Simulation summary

According to HSE06+D3, Ni on the Li site (Ni_Li) in LiH₃NI in P2₁ (substitution level 1/12) has a lattice parameter a of 4.485 angstrom, a b-axis length of 5.944 angstrom, a c-axis lattice parameter of 7.418 angstrom, an average distance from the dopant site to its nearest neighbor of 2.034 angstrom and a relative change in volume per atom of -0.905 %. According to r2SCAN, Cr on the vanadium site (Cr_V) in VYO₄ in I4₁/amd (substitution level 1/8) has a lattice parameter a of 7.129 angstrom, a c-axis lattice parameter of 6.279 angstrom, a ⟨d_NN⟩ (dopant site, 4-fold coordination) of 1.694 angstrom and a relative change in volume per atom of -0.090 %. At the PBEsol level, BiGaIn₆ in P4/mmm (remark: doubtful: the k-mesh, or the interpolation on it, may be too coarse) shows a lattice parameter a of 4.867 angstrom and a c-axis lattice parameter of 8.609 angstrom. According to r2SCAN, Mg₁₅Si in P6̄m2 has a lattice parameter a of 6.281 angstrom and a c-axis lattice parameter of 10.20 angstrom. According to PBEsol, Si on the Se site (Si_Se) in rock-salt CdSe (substitution level 1/16) has a lattice parameter a of 5.643 angstrom, a ⟨d_NN⟩ (dopant site, 6-fold coordination) of 2.817 angstrom and a relative change in volume per atom of 0.117 %. According to r2SCAN, Sb on the As site (Sb_As) in AlGa₂PAs₂ in Cm (substitution level 1/10) has a lattice parameter a of 6.892 angstrom, a b-axis length of 11.95 angstrom, a c-axis lattice parameter of 3.981 angstrom, a ⟨d_NN⟩ (dopant site, 4-fold coordination) of 2.594 angstrom and a relative change in volume per atom of 1.678 %. At the r2SCAN level, As on the Zn site (As_Zn) (site 1 of 2) in V₂Zn₃O₈ in Cmce (substitution level 1/6) shows a lattice parameter a of 6.183 angstrom, a b-axis length of 11.61 angstrom, a c-axis lattice parameter of 8.394 angstrom, a ⟨d_NN⟩ (dopant site, 6-fold coordination) of 2.209 angstrom and a relative change in volume per atom of 4.564 %. According to PBEsol, MnBaP in P4/nmm has a lattice parameter a of 3.772 angstrom and a c-axis lattice parameter of 10.15 angstrom. According to r2SCAN, As on the In site (As_In) in tetragonal InAgS₂ (substitution level 1/10) has a lattice parameter a of 5.895 angstrom, a c-axis lattice parameter of 11.33 angstrom, a ⟨d_NN⟩ (dopant site, 4-fold coordination) of 2.481 angstrom and a relative change in volume per atom of -0.025 %. According to r2SCAN, AuSr₄N₂I in R3̄m has a lattice parameter a of 3.958 angstrom and a c-axis lattice parameter of 45.40 angstrom. At the r2SCAN level, Fe substituting for Co in CoV in Pm-3m (1 in 16) shows a lattice parameter a of 2.888 angstrom, a ⟨d_NN⟩ (dopant site, 8-fold coordination) of 2.497 angstrom and a relative change in volume per atom of -0.055 %. At the r2SCAN level, Ag on the Cu site (Ag_Cu) in SnCuYS₃ in Ama2 (substitution level 1/6) shows a lattice parameter a of 10.31 angstrom, a b-axis length of 12.88 angstrom, a c-axis lattice parameter of 4.032 angstrom, a ⟨d_NN⟩ (dopant site, 4-fold coordination) of 2.542 angstrom and a relative change in volume per atom of 1.102 %. At the r2SCAN level, Ge on the Al site (Ge_Al) in purple plague (Al₂Au) in Fm3̄m (substitution level 1/16) shows a lattice parameter a of 6.010 angstrom, a ⟨d_NN⟩ (dopant site, 4-fold coordination) of 2.632 angstrom and a relative change in volume per atom of 0.241 %. At the PBEsol level, Au on the Ir site (Au_Ir) in GaPtIrMn in I4̄m2 (substitution level 1/8) shows a lattice parameter a of 3.976 angstrom, a c-axis lattice parameter of 7.085 angstrom, a ⟨d_NN⟩ (dopant site, 12-fold coordination) of 2.752 angstrom and a relative change in volume per atom of 1.012 %. At the r2SCAN level, Bi on the Sn site (Bi_Sn) in antiperovskite SnYb₃O in Pm3̄m (substitution level 1/8) (remark: doubtful) shows a lattice parameter a of 4.761 angstrom and a ⟨d_NN⟩ (dopant site, 12-fold coordination) of 3.404 angstrom. At the r2SCAN level, Ni₂LaBaAs₂ in P3̄m1 shows a lattice parameter a of 4.147 angstrom and a c-axis lattice parameter of 8.960 angstrom. At the r2SCAN level, Sr2CaPbTe4 in P2/m shows a lattice parameter a of 8.072 angstrom, a b-axis length of 4.662 angstrom and a c-axis lattice parameter of 8.093 angstrom. According to PBEsol, Ir on the Co site (Ir_Co) (site 2 of 3) in Ni₅Co₃Ru₂ in P3m1 (16.7% Ir-doped) has a lattice parameter a of 2.562 angstrom, a c-axis lattice parameter of 20.08 angstrom, a ⟨d_NN⟩ (dopant site, 12-fold coordination) of 2.586 angstrom and a relative change in volume per atom of 2.184 %. At the PBEsol level, Mg on the Pt site (Mg_Pt) in Pt₃V in Pm3̄m (4.17% Mg-doped) shows a lattice parameter a of 3.873 angstrom, a ⟨d_NN⟩ (dopant site, 12-fold coordination) of 2.746 angstrom and a relative change in volume per atom of 0.297 %. At the r2SCAN level, Cd on the Ga site (Cd_Ga) (site 2 of 7) in ordered Ga₀.₈₇₅Al₀.₁₂₅P₀.₅As₀.₅ in R3m (14.3% Cd-doped) shows a lattice parameter a of 3.924 angstrom, a c-axis lattice parameter of 79.10 angstrom, a ⟨d_NN⟩ (dopant site, 4-fold coordination) of 2.629 angstrom and a relative change in volume per atom of 2.252 %. According to r2SCAN, VNi12Sb3 in P4/mmm has a lattice parameter a of 3.658 angstrom and a c-axis lattice parameter of 14.54 angstrom. According to r2SCAN, Sc on the Ti site (Sc_Ti) in Co₇Ti₄Ge₆ in Im3̄m (substitution level 1/8) has a lattice parameter a of 7.612 angstrom, a ⟨d_NN⟩ (dopant site, 12-fold coordination) of 2.750 angstrom and a relative change in volume per atom of 0.851 %. According to r2SCAN, Hf substituting for Ti in TiRu3RhAl3 in P4mm (1 in 4) has a lattice parameter a of 3.031 angstrom, a c-axis lattice parameter of 11.99 angstrom, a ⟨d_NN⟩ (dopant site, 14-fold coordination) of 2.832 angstrom and a relative change in volume per atom of 1.260 %. According to r2SCAN, Sn on the Al site (Sn_Al) in Al₂GaP₂Sb in I4̄m2 (substitution level 1/10) has a lattice parameter a of 4.066 angstrom, a c-axis lattice parameter of 17.09 angstrom, a ⟨d_NN⟩ (dopant site, 4-fold coordination) of 2.701 angstrom and a relative change in volume per atom of 1.692 %. At the r2SCAN level, Ru₂YbSi₂ in I4/mmm (remark: doubtful) shows a lattice parameter a of 4.163 angstrom and a c-axis lattice parameter of 9.539 angstrom. At the r2SCAN level, FeCrCoO₄ in Imma (remark: not the ground state) shows a lattice parameter a of 5.868 angstrom, a b-axis length of 5.922 angstrom and a c-axis lattice parameter of 8.425 angstrom. At the r2SCAN level, Bi substituting for Pb (site 1 of 2) in Mg2Pb3S5 in C2/m (1 in 12) shows a lattice parameter a of 6.758 angstrom, a b-axis length of 3.935 angstrom, a c-axis lattice parameter of 17.38 angstrom, a ⟨d_NN⟩ (dopant site, 6-fold coordination) of 2.864 angstrom and a relative change in volume per atom of -0.211 %. According to r2SCAN, Ag₂Ba₂Se₃ in P1̄ has a lattice parameter a of 4.415 angstrom, a b-axis length of 8.476 angstrom and a c-axis lattice parameter of 11.40 angstrom. At the r2SCAN+D3(BJ) level, 1T-TiS₂ in P3̄m1 shows a lattice parameter a of 3.401 angstrom and a c-axis lattice parameter of 5.704 angstrom. As measured, TiS2 (P-3m1) has a = 3.405, c = 5.691 Å (C6). At the r2SCAN level, Ag on the Au site (Ag_Au) in Cu₄AuLa in F4̄3m (substitution level 1/4) shows a lattice parameter a of 7.242 angstrom, a ⟨d_NN⟩ (dopant site, 16-fold coordination) of 3.030 angstrom and a relative change in volume per atom of 0.166 %. At the r2SCAN level, SrLaIr4Ge4 in P4/mmm shows a lattice parameter a of 4.203 angstrom and a c-axis lattice parameter of 10.66 angstrom. At the HSE06 level, In3Al2As3Sb2 in Imm2 shows a lattice parameter a of 4.334 angstrom, a b-axis length of 4.334 angstrom, a c-axis lattice parameter of 30.47 angstrom, a calculated density of 5.029 g cm⁻³, a mean nearest-neighbour (NN) spacing of 2.611 angstrom and a shortest interatomic distance of 2.518 angstrom.